Simulation summary

According to r2SCAN+rVV10, the 180° domain wall on (010) in polar orthorhombic (Pca21) ZrO2 (with the tetragonal pattern reversed and the polar layers in register, which is locally Pbca, strained across the polar axis by 0% along a and -3% along b) (remark: not checked against measurements) has a calculated energy band gap (of a single domain, on the supercell's k-mesh) of 4.33 eV, a calculated energy band gap (with the walls, on the supercell's k-mesh) of 4.31 eV, a valence-band offset relative to a single domain of -0.01 eV and a conduction band offset relative to a single domain of -0.04 eV. According to r2SCAN ΔSCF on r2SCAN+rVV10 geometries, an N atom (in C9H24HfN3; bonded to 2 C and Hf, and to Zn of the surface; one of 2 alike) of the adsorbed product of the step Hf(NEtMe)4 → Hf(NEtMe)3* + NEtMe* on clean (10$\bar{1}$0) surface of wurtzite ZnO (areal coverage of 0.75 per square nanometer) (remark: its lab check passed, but had no case like this; the product may have lower forms) has an E$_B$(N 1s) (adsorbate-free surface E$_{vac}$ = 0, calibrated to one experimental line) of 403.46 eV. At the RPBE//r2SCAN+rVV10 level, the reaction SiH3(g) + Cl* → SiH3Cl(g) (abstraction by a radical) at a surface Ge atom on Cl-covered Ge(111) (1.25 nm² cell) (remark: not checked against measurements; its electronic state is in doubt) shows an energy of reaction from isolated reactants to adsorbed products, before any product desorbs of -1.26 eV and an energy cost of desorbing the gaseous product from the surface of -0.09 eV. According to HSE06 + transition-state theory with a kT/h prefactor, a Ga dangling bond (backed by two As and one O) near the interface of Al2O3 on cation-terminated In0.5Ga0.5As(001) (0.5 Å into the In0.5Ga0.5As from interface 1, the upper cation-terminated (001) face of In0.5Ga0.5As against Al2O3, total charge +1, reaction: Ga-H + H on an anion → bare Ga + H2) (remark: one path at one site in one model; not checked against measurements) has a log10 of the forward rate constant (s⁻¹) from the ZPE-corrected barrier at 125 °C of 4.3, a log10 of the forward rate constant (s⁻¹) from the ZPE-corrected barrier at 400 °C of 8.0, a log10 of the ZPE-corrected reverse rate constant in s⁻¹ at 125 °C of 9.8 and a log10 of the ZPE-corrected reverse rate constant in s⁻¹ at 400 °C of 11.3. At the r2SCAN+rVV10 level, the reaction In (adatom) + Ga (top layer) → In (top layer) + Ga (adatom) (an adatom's exchange into the top layer) on bare GaN(10$\bar{1}$0) (1.32 nm² surface cell) (remark: not checked against measurements) shows an activation barrier of 2.00 eV and an activation energy for the back reaction of 1.13 eV. According to LAK on r2SCAN geometries, an In atom (bonded to 6 O; 3.57 Å from the defect) at an O vacancy holding two H (charge 0; as two H on metals; the missing O was bonded to 1 In and 2 Ga; nearest metals Ga at 1.8 Å, In at 2.1 Å, Ga at 2.5 Å, Zn at 3.3 Å and Ga at 3.4 Å) in amorphous In-Ga-Zn oxide (In:Ga:Zn = 2:3:1) (remark: such values missed their lab check, which had only other elements; a learned potential made the glass) has a C_Q(¹¹⁵In) of 118 MHz. According to DFT (r2SCAN), vacancy-mediated Ge diffusion on the Si sublattice in diamond cubic Si (path: the lowest for long-range travel, charge 0) (remark: a rival form or path lies close; this method missed its lab check) has a minimum eigenvalue of ΔP$_{ij}$ = P$_{ij}$(saddle) − ⟨P$_{ij}$(ground state)⟩, averaged over orientations, P being the elastic dipole tensor (positive for expansion) of -14.6 eV, a second-largest eigenvalue of the migration dipole tensor P$_{sad}$ − ⟨P$_{gs}$⟩, ground state averaged over its orientations, positive sign for dilation of 2.7 eV and a highest principal value of the activation elastic dipole tensor (saddle point minus orientation-averaged ground state, positive for expansion) of 2.9 eV. According to LAK on r2SCAN geometries, a Zn atom (bonded to 4 O; to 5 O without the defect; 2.39 Å from the defect) at an O vacancy (charge +2; the missing O was bonded to 2 In and 2 Zn; nearest metals Zn at 2.2 Å, Zn at 2.4 Å, In at 2.5 Å, In at 2.7 Å and Ga at 2.9 Å) in amorphous In-Ga-Zn oxide (In:Ga:Zn = 2:1:1) (remark: such values missed their lab check; a learned potential made the glass; includes a lasting rearrangement of the glass) has a QCC C_Q for Zn-67 of 42.7 MHz. According to LAK on r2SCAN geometries, an O atom (neighbours Zn at 1.91 Å (which has 4 O), Zn at 1.97 Å (4 O), Zn at 1.99 Å (4 O), Zn at 2.00 Å (4 O); 2.66 Å from the defect) at interstitial H (charge 0; as H on metal; nearest metals Zn at 1.8 Å, Zn at 1.8 Å, Zn at 2.6 Å, Zn at 2.7 Å and Zn at 3.1 Å) in Ga-Zn-O in the amorphous phase (Ga:Zn at. ratio 1:5) (remark: a learned potential made the glass; the structure isn't a minimum in HSE06; this form is never the stable one in HSE06) has a local s spin magnetization inside the PAW sphere of 0.002 electrons and a p component of the local spin magnetization in the PAW sphere of 0.067 electrons. At the RPBE//rev-vdW-DF2 level, the reaction H2* → 2 H* on Al/Ni-terminated NiAl(110) precovered with 7.5 Al(CH3) per nm² (surface cell area 0.94 nm²) (remark: the layer rearranges into a higher form than its reference, and a lower one may exist; a lower path, on which other bonds change too, may exist; DFT didn't follow the whole path) shows an intrinsic activation energy of the surface step, from the adsorbed reactant of 1.59 eV, an E$_a$,rev (from separately adsorbed products) of 1.53 eV, a TS energy vs. gas-phase reactant of 1.60 eV and a coverage-induced shift of the transition-state energy from its clean-surface value, both relative to the gas phase of 1.21 eV. According to CCSD(T)-corrected RPA+rSE//r2SCAN+rVV10, SiH$_4$ on clean β-Si$_3$N$_4$(0001) (non-dissociative adsorption, θ = 0.67 nm⁻²) (remark: not checked against measurements; the surface is metastable, as it has a lower form; at best metastable, as a reacted form is lower in r2SCAN+rVV10) has a ΔE$_{ads}$ (negative means binding) of -0.86 eV. At the r2SCAN with HSE06 band edges level, Ga on the Bi site ($\mathrm{Ga_{Bi}}$) in Aurivillius-phase SrBi$_2$Ta$_2$O$_9$ (space group Cmc2$_1$) (remark: a charge may not be stable; a lower state may be missing; the host's gap is unsure) shows a transition level (2-/0) above E$_v$ of 3.58 eV and a transition level (2-/0) below E$_c$ of 0.19 eV. According to DFT-PBEsol, Ru_4 on θ-TaN(0001) terminated by 1 ML NH at the next N sites (most stable configuration found, no reaction with the surface) (remark: the same calculation in r2SCAN+rVV10 missed its lab check; rests on an intact structure that is metastable against reacting with the surface; an idealized termination) has an average adatom–adatom binding energy per atom of the cluster, isolated-adatom reference (positive = attractive) of 0.88 eV, a dissociation energy for loss of one atom as an isolated adatom of 1.19 eV, an E/atom above the bulk metal of 3.22 eV, a per-atom atomization energy of the supported cluster, to free atoms and the bare surface of 4.55 eV and an energy cost of dividing into two surface-bound clusters with 2 and 2 atoms of 2.83 eV. According to DFT (r2SCAN), S substituting for Ti at the (131) twin boundary in C54 TiSi2 (most stable site, one solute atom per 0.73 nm², with a the shortest axis and c the longest) has a shortest S-Ti distance from the solute of 2.36 Å, a shortest S-Si distance from the solute of 2.38 Å, a Q$_{Bader}$(S solute) of -1.19 e and a Voronoi volume of the S solute of 14.1 Å3. According to transition-state theory on optB88-vdW//r2SCAN+rVV10, the reaction [C5H9O2]* + Hf(NMe2)4 → NMe2* + [C5H9O2]Hf(NMe2)3 (Hf(NMe2)4 = tetrakis(dimethylamido)hafnium) at a full inhibitor layer of pivalic acid (bound by tBuCOOH + OH* → C5H9O2* + H2O; 2.8 per nm²) on amorphous SiO$_2$ with 4.1 OH per 100 Å² of surface (lateral cell area 1.45 nm², under 10 Pa of gas) (remark: not checked against measurements; an unconfirmed saddle; one patch of a glass that a learned potential made; the slab has a lower form; with estimated vibrations) has a log10(r$_{net}$ / s⁻¹) per site at 150 °C, competing reactions neglected of -16.6, a log10(r$_{net}$ / s⁻¹) per site at 250 °C, competing reactions neglected of -14.9 and a log10(r$_{net}$ / s⁻¹) per site at 350 °C, competing reactions neglected of -13.7. At the optB88-vdW//rev-vdW-DF2 level, Hf(CH$_3$NCH$_2$)_ads → Hf_ads + CH$_3$NCH$_2$_ads on Hf/N-terminated HfN(100) (remark: the same calculation in rev-vdW-DF2 missed its lab check; the program warned about an electronic state) shows an intrinsic activation energy of the surface step, from the adsorbed reactant of 1.56 eV.